Task: estimate the DFT (r2SCAN) result for an O atom (bonded to 1 In and 3 Zn at 1.97 to 2.26 Å) in amorphous In-Ga-Zn oxide (In:Ga:Zn = 1:1:4) (defect-free, quenched sample 5) (remark: such values missed their lab check; a learned potential made the glass).
Answer: ¹⁷O quadrupole coupling constant (C_Q) 2.66 MHz and ηQ 0.17

Task: estimate the ωB97M-V/SMD//B3LYP-D4 result for B–N bond breaking in the BN model cluster B(NH2)2–NHB(NH2)2 by OH⁻ in water (3 further explicit waters, etchant at 1 mol/L, associative path) (remark: this method missed its lab check; the change with temperature is unreliable).
Answer: Gibbs energy of activation at 80 °C taken as the largest increase from the reactants or any preceding minimum 109.0 kJ mol⁻¹ and log₁₀(k_TST/s⁻¹) per bond (80 °C, [etchant] = 1 M) -3.2

Q: What does r2SCAN+rVV10//rev-vdW-DF2 give for Si2Cl6 on Ni/Si-terminated NiSi(111) with 1.9 dmap nm⁻² preadsorbed (1.54 nm² cell, dmap: 1-dimethylamino-2-propoxide) (remark: the same calculation in rev-vdW-DF2 missed its lab check on clean surfaces; the layer has a lower arrangement that the search missed)?
A: The ΔE_ads (negative for stable adsorption) is -0.58 eV.

Task: estimate the DFT (r2SCAN) result for a Zn atom (bonded to 4 O; 3.22 Å from the defect) at interstitial H (charge -1; as a hydroxyl; nearest metals Zn at 2.7 Å, In at 2.7 Å, In at 3.1 Å, Zn at 3.2 Å and Ga at 3.3 Å) in amorphous In-Ga-Zn oxide (In:Ga:Zn = 1:4:1) (remark: such values missed their lab check; a learned potential made the glass; metals trap two of the electrons, and in HSE06 such forms are almost never as stable as charge +1).
Answer: ⁶⁷Zn quadrupole coupling C_Q (eQV_zz/h) 17.3 MHz and ηQ 0.73

Q: What does r2SCAN ΔSCF on r2SCAN+rVV10 geometries give for an O atom (in C3CoNO4; bonded to C; O-C 1.13 Å) of reacted Co(CO)3(NO) (split into C2CoNO3 (on Ir) and CO (on Ir and O)) on Ir(111) slab with a p(2×2) array of O adatoms in threefold fcc positions (¼ monolayer) (coverage 0.98 per nm²) (remark: not checked against measurements; other products may be lower; a charge-transfer final state, so the main line may lie higher)?
A: The O 1s binding energy shift relative to O bonded to C in gas-phase Co(CO)3(NO) (work function of the adsorbate-free surface added) is -1.53 eV and the electronic relaxation part of the work-function-corrected oxygen 1s XPS shift vs. O attached to C in Co(CO)3(NO) vapour (Φ of the adsorbate-free surface added) is -2.16 eV.

Task: estimate the DFT (r2SCAN) result for a Ti substitutional on In (TiIn) in indium phosphide (InP) (net spin 0 μB at charge +1 and 1 μB at charge 0) (remark: such energies were too low in their lab check).
Answer: vertical luminescence energy for conduction-band electron capture, initial defect charge +1 0.23 eV, vertical photoionisation energy for electron release from charge state 0 0.52 eV, vertical emission energy for radiative capture of a hole by the defect in charge state 0 0.51 eV and vertical photoionization energy for hole emission from charge state +1 0.80 eV

Q: What does LAK with a full core hole on r2SCAN geometries give for an O atom (neighbours In at 2.05 Å (which has 4 O), In at 2.20 Å (6 O), In at 2.45 Å (6 O), In at 2.49 Å (6 O); 2.19 Å from the defect) at an O vacancy (charge +2; the missing O was bonded to 2 In and 2 Zn; nearest metals In at 2.2 Å, Zn at 2.2 Å, In at 2.3 Å, Zn at 2.8 Å and Zn at 3.4 Å) in a-InZnO (In:Zn = 1:2) (1 eV broadening, energy scale calibrated to ZnO's measured peak) (remark: such values missed their lab check; a learned potential made the glass)?
A: The rising-edge energy at 0.25 Mb in the O K-edge absorption spectrum is 530.11 eV, the center of mass of the O K-edge XAS spectrum between 528 and 548 eV is 537.88 eV, the O K-edge XANES peak energy (peak 1 of 2) is 533.0 eV and the absorption peak position E_peak at the O K edge (peak 2 of 2) is 538.4 eV.

Task: estimate the LAK with a full core hole on r2SCAN geometries result for an O atom (of a hydroxyl; neighbours Ga at 2.04 Å (which has 5 O), Zn at 2.16 Å (5 O), In at 2.18 Å (6 O); H at 1.001 Å; 1.0 Å from the defect) at interstitial H (charge +1; as a hydroxyl; nearest metals Zn at 2.3 Å, Ga at 2.4 Å, Zn at 2.4 Å, In at 2.6 Å and Zn at 2.7 Å) in amorphous InGaZnO4 generated with a cooling rate of 3 K/ps (1 eV broadening, energy scale calibrated to ZnO's measured peak) (remark: not checked against measurements; a learned potential made the glass).
Answer: absorption cross-section at the only O K-edge peak 1.23 Mb

Q: What does HISS + one-dimensional multiphonon theory with HSE06 coupling give for S on O's site in HfZrO4 in Pc (on the O site with 2 Hf + 1 Zr neighbours at a mean 2.11 Å, net spin 1 μB at charge +3 and 0 μB at charge +2, in a metastable form at charge +2) (remark: one charge is never the lowest (negative U); the carrier changes its orbital on the way; the host also self-traps holes; from an extrapolated curve; other routes probably dominate; such values missed their lab check badly, and real capture can be far faster)?
A: The σp(T = 300 K) for direct multiphonon capture of a hole at a defect of charge +2 is 3e-21 cm².

Task: estimate the PW6B95-D3(BJ)//ωB97X-D3(BJ) result for the gas-phase oxidative addition Rh(hfac)(CO)2 + CH3OH → RhH(CH3O)(hfac)(CO)2, hfac = 1,1,1,5,5,5-hexafluoropentane-2,4-dionate (hfac: hexafluoroacetylacetonate) (remark: the same calculation in ωB97M-V missed its lab check on transition metals' reaction enthalpies; a species has a lower, rearranged form).
Answer: ΔHr(T = 298 K) 111.1 kJ mol⁻¹

Task: estimate the ωB97M-V/SMD//B3LYP-D4 result for the aqueous cleavage of the B-O bond of B(OH)2-OSi(OH)3 (a cluster model of borosilicate glass) by OH⁻ (no further explicit waters, etchant at 1 mol/L, associative path) (remark: this method missed its lab check; with so few waters the separated reactants lie too high, so the etchant seems too reactive).
Answer: ΔG of the reactant complex vs. separated reactants (25 °C) -69.0 kJ mol⁻¹, ΔG‡(TS1) vs. separated reactants (B–O formation + H transfer, 25 °C) -26.8 kJ mol⁻¹, free energy ΔG of the reaction intermediate referenced to infinitely separated reactants (adduct, 25 °C) -74.4 kJ mol⁻¹, free energy of the second transition state (B–O bond breaking) relative to the isolated reactants at 25 °C -21.0 kJ mol⁻¹ and relative Gibbs energy of the post-reaction complex (25 °C, separated reactants as zero) -65.5 kJ mol⁻¹

Q: What does DFT (r2SCAN) give for interstitial Na near the Si4O5N2/Si(001) interface (1.4 Å into the amorphous Si4O5N2 from interface 2, bonded to 6 O at charge +1) (remark: one site in one model; shallow levels aren't counted)?
A: The q for all EF within the Si band gap is 1 e.

Q: What does optB86b-vdW on r2SCAN geometries give for a Cr substitutional on Ta (CrTa) in tetragonal tantalum nitride (Ta4N5) in I4/m, #87 (remark: not checked against measurements)?
A: The solution energy of Cr relative to bulk Cr and bulk Ta is 1.87 eV.

Task: estimate the hybrid DFT (HSE06) result for H in an interstitial position complexed with a vanadium substitutional on Si in 4H-CSi (4H polytype, charge 0, spin 1, on the quasi-cubic site of Si, about Cs symmetry, nucleus: V with 1 H at 1.74 Å and 5 C at 1.97 to 2.54 Å, part of the defect and with the most spin) (remark: transition-metal guests' couplings missed their lab check; the orbital term is left out, and may be large).
Answer: ⁵¹V isotropic HFCC -102 MHz and vanadium-51 axial hyperfine parameter b (with A∥ = a + 2b) 41.9 MHz

Task: estimate the transition-state theory on r2SCAN+rVV10 result for the reaction GaCH3(g) + H* → GaH(CH3)* (insertion in a surface bond) at a surface N atom on AlN(000-1) with adsorbed H (H on three top atoms in four, 1.00 nm² cell) (remark: not checked against measurements).
Answer: log10 of the reaction rate per free site in s⁻¹ from the gas at 1 Torr and 1100 °C 3.4, log10 of the reaction rate per free site in s⁻¹ from the gas at 1 Torr and 1350 °C 3.3, log10 of the reaction rate per free site in s⁻¹ from the gas at 1 Torr and 1600 °C 3.3, log10(k/s⁻¹) from the adsorbed state at 1100 °C 9.6, log10(k/s⁻¹) from the adsorbed state at 1350 °C 10.2 and log10(k/s⁻¹) from the adsorbed state at 1600 °C 10.6

Task: estimate the DFT (PBEsol) result for AlN with dual cation substitution by Mg (37.5%) and W (12.5%) in the layered-hexagonal (h-BN-type) phase, layers held planar (stress-free, one quasi-random Al24Mg18W6N48 cell) (remark: not checked against measurements).
Answer: lattice parameter a 3.431 angstrom and c 4.270 angstrom

Task: estimate the HSE06 on r2SCAN geometries result for an O atom (bonded to 2 In and 2 Zn; 3.03 Å from the defect) at an O vacancy (charge 0; the missing O was bonded to 2 In and 1 Zn; nearest metals Zn at 1.3 Å, In at 2.1 Å, In at 2.2 Å, Ga at 2.9 Å and Ga at 3.0 Å) in amorphous In-Ga-Zn-O (In:Ga:Zn = 2:1:3) (remark: such values missed their lab check; a learned potential made the glass).
Answer: ¹⁷O quadrupole coupling constant (C_Q) 3.90 MHz

Task: estimate the optB86b-vdW on r2SCAN geometries result for Zr on Al's site in Ta2AlC in P63/mmc (remark: not checked against measurements).
Answer: solution energy of Zr relative to bulk Zr and bulk Al 0.84 eV

Q: What does DFT (PBEsol) give for a single Bi_ad on bare, dimerized Si(100) (buckled, p(2×2)) (unreacted with the surface) (remark: the same calculation in r2SCAN+rVV10 missed its lab check)?
A: The atomic binding energy to the surface, referenced to the atom in vacuum (positive if bound) is 2.88 eV.

Task: estimate the DFT (LDA) result for polar orthorhombic (Pca21) Hf0.5Zr0.5O2 with Be on 3.12% of the cation sites and compensating vacancies on 1.56% of the O sites ((001) film at +2% biaxial strain, one quasi-random Zr16Hf15BeO63 cell, uniform polarization reversal with oxygen crossing the cation planes, through Pbcm) (remark: the same calculation in r2SCAN+rVV10 missed its lab check; real films switch at far lower fields).
Answer: homogeneous-switching coercive field from the path's steepest slope, forward 14.3 MV/cm and intrinsic switching field from the maximum slope of the energy path, backward 13.9 MV/cm

Q: What does harmonic transition-state theory on optB88-vdW//rev-vdW-DF2 give for the reaction HCHO* → CH2* + O* on Ru(0001) precovered with 5.9 C2H5 per nm² (1.02 nm² cell) (remark: the same calculation in rev-vdW-DF2 missed its lab check on clean surfaces' barriers; any barrier to entering the layer is left out)?
A: The log10 of the reactive sticking probability at 300 °C, assuming no blocking by the layer is -4.7.

Task: estimate the PBEsol ΔSCF on r2SCAN+rVV10 geometries result for a surface Hf atom (bonded to 6 O, and to O of the adsorbate; 2.0 Å below the adsorbate-free surface's top heavy atom) beside intact adsorbed H2O on hydroxylated monoclinic HfO2(-111), with 2.3 terminal OH, 2.3 bridging OH and 2.3 H2O per nm² (coverage 0.76 per nm²) (remark: its lab check passed, but had no case like this; its calibration, in a metal, may not carry over; less sure for a transition metal in a compound).
Answer: BE(Hf 4f7/2) relative to E_vac of the surface prior to adsorption (single-line experimental calibration) 20.75 eV

Q: What does ωB97M-V//r2SCAN+rVV10 give for the reaction Al(OiPr)* + 2 F* → Al vacancy + AlF2(OiPr)(g) at a top Al atom (originally bonded to 3 F and 3 O) on fluorinated α-Al2O3(0001), θ(F) = 10.2 nm⁻² (in a rebuilt form of the surface, 1.37 nm² cell) (remark: not checked against measurements; the surface has many rebuilt forms, and lower ones may exist)?
A: The desorption energy of the volatile etch product is 5.84 eV.

Task: estimate the r2SCAN+rVV10 result for the reaction Si-H + NH3 → Si-NH2 + H2 of one molecule with one Si-H bond in amorphous silicon nitride with excess silicon and 13 at.% incorporated H (SiN:H, simulated as Si52N56H16) (at the bond with the lowest transition state found) (remark: barely checked against measurements; the glass is a bond-switching model; probably about 0.2 eV too low, to judge by coupled cluster on molecules).
Answer: reaction barrier measured from the molecule's most stable state beside the bond 1.19 eV